Formula, Case, Functional, Remark, "E_a,app (from the gas-phase reactant) [eV]"
bond-breaking step SiH4* → SiH3* + hydrogen adatom on molybdenum (110) with a preadsorbed (CH3)3CN density of 2.9 nm⁻², slab cell with a surface area of 1.75 nm², rev-vdW-DF2, this method missed its lab check on clean surfaces' barriers, -2.12
reaction Ru(dmbd)(CO)3* → Ru(dmbd)(CO)2* + CO* on Ru(0001), "dmbd: 2,3-dimethylbutadiene", rev-vdW-DF2, this method missed its lab check, -3.56